DFT results

At the OFR2 level, ordered NbSe0.5S0.5 [Fmm2, #42] (remark: doubtful: it includes the strain energy of another functional's geometry) shows an energy relative to the Pmm2 order with 25% unlike pairs of 9.514 meV/atom. According to DFT-HSE06, ordered Ta0.5Nb0.5N [Pm, #6] (Pm ordering, 42% unlike pairs) (remark: doubtful: it includes the strain energy of another functional's geometry) has an energy relative to the Pmm2 order with 25% unlike pairs of 0.582 meV/atom.